Calculated properties

r2SCAN run on LuRu2Sn (Fm-3m) finished: average volume per atom = 17 Å³/atom
PBEsol+DMFT at 600 K with a fixed double counting run on CoNb2N3 (P-62m, hexagonal), double counting: fixed, bands: pbesol, kelvin: 600 finished: magnetic-ion share of the DMFT DOS at the gap edge where that share is smaller (0 if gapless or if a wide band sets the gap) = 0.00 %
r2SCAN run on Mn2Fe5GaN8 (I-4m2, tetragonal) finished: bulk modulus B = 164 GPa
r2SCAN run on LaInGa2O6 (P-31m, trigonal) finished: formation enthalpy = -2.2 eV/atom
r2SCAN run on Na4Mn2Sc3RhS10 (P3m1, trigonal) finished: maximum local magnetic moment = 4.07 μ_B, J_s = 0.00 T, energy advantage of parallel spin alignment over the best alternative arrangement = -201 meV per magnetic atom
r2SCAN run on GaAlBN3 (P21, monoclinic) finished: calculated density = 4.06 g/cm³, decomposition energy ΔE_d (compound minus competing phases) = 216 meV atom⁻¹, cohesive energy per atom = 5.50 eV/atom
r2SCAN+U run on CsCuF2 (Pa-3, cubic) finished: average volume per atom = 25 Å³/atom
r2SCAN+U+rVV10 run on CuNi9O10 (P-1) finished: calculated density = 6.87 g/cm³, decomposition energy ΔE_d (compound minus competing phases) = 18 meV atom⁻¹